Calculated properties

1. Cr4CdCaTe8 (F-43m): r2SCAN mass density 5.52 g/cm^3, decomposition energy ΔEd (compound minus competing phases) 78 meV/atom, E_coh 3.13 eV per atom